{"compound": "ordered In₀.₇₅Al₀.₂₅N", "space_group": "#6", "method": "r2SCAN", "minimum first-shell coordination distance d_min of In [Å]": 2.117, "maximum distance from In to its first-shell neighbors [Å]": 2.226}
{"compound": "ordered In₀.₅Al₀.₅Se", "space_group": "#8", "method": "PBE+D3(BJ)", "minimum first-shell coordination distance d_min of In [Å]": 2.665, "maximum distance from In to its first-shell neighbors [Å]": 2.770}
{"compound": "ordered In₀.₅Ga₁.₅O₃", "space_group": "#8", "method": "PBEsol", "minimum first-shell coordination distance d_min of In [Å]": 2.107, "maximum distance from In to its first-shell neighbors [Å]": 2.196}
{"compound": "In8TeSSe6", "space_group": "Cm", "method": "r2SCAN+D3(BJ)", "minimum first-shell coordination distance d_min of In [Å]": 2.551, "maximum distance from In to its first-shell neighbors [Å]": 2.800}
{"compound": "In3GaTe2Se2", "space_group": "C2", "method": "r2SCAN", "minimum first-shell coordination distance d_min of In [Å]": 2.619, "maximum distance from In to its first-shell neighbors [Å]": 4.552}
{"compound": "Al1 Ga2 In1 Sb4", "space_group": "#8", "method": "PBEsol", "minimum first-shell coordination distance d_min of In [Å]": 2.775, "maximum distance from In to its first-shell neighbors [Å]": 2.806}
{"compound": "Al1 Ga6 In1 P8", "space_group": "#6", "method": "PBE", "minimum first-shell coordination distance d_min of In [Å]": 2.505, "maximum distance from In to its first-shell neighbors [Å]": 2.541}
{"compound": "Br1 Cl1 I2 In4", "space_group": "#8", "method": "PBEsol", "minimum first-shell coordination distance d_min of In [Å]": 2.910, "maximum distance from In to its first-shell neighbors [Å]": 3.755}
{"compound": "Y9Sc2InN12", "space_group": "C2/m", "method": "PBE", "minimum first-shell coordination distance d_min of In [Å]": 2.434, "maximum distance from In to its first-shell neighbors [Å]": 2.434}
{"compound": "InGaO3", "space_group": "Cm", "method": "PBEsol", "minimum first-shell coordination distance d_min of In [Å]": 2.006, "maximum distance from In to its first-shell neighbors [Å]": 2.214}